Calculated properties

Calculations on gaseous WCl5(OMe2) (name: pentachloro(dimethyl ether)tungsten) with G0W0@ωB97X-D3(BJ)//ωB97X-D3(BJ) (remark: not checked against measurements) yield a negative of the energy of occupied level 19 relative to vacuum, counted from the highest, degenerate levels grouped of 17.8 eV, a negative of the energy of occupied level 20 relative to vacuum, counted from the highest, degenerate levels grouped of 18.2 eV, a negative of the energy of occupied level 21 relative to vacuum, counted from the highest, degenerate levels grouped of 22.8 eV, a negative of the energy of occupied level 22 relative to vacuum, counted from the highest, degenerate levels grouped of 24.4 eV, a negative of the energy of occupied level 23 relative to vacuum, counted from the highest, degenerate levels grouped of 24.6 eV and a negative of the energy of occupied level 24 relative to vacuum, counted from the highest, degenerate levels grouped of 24.8 eV.

With G0W0@ωB97X-D3(BJ)//ωB97X-D3(BJ), we obtain for gaseous FeF(CO)2 (name: dicarbonylfluoroiron) (remark: not checked against measurements; a ground state's spin is unsure) a negative of the energy of occupied level 19 relative to vacuum, counted from the highest, degenerate levels grouped of 35.9 eV.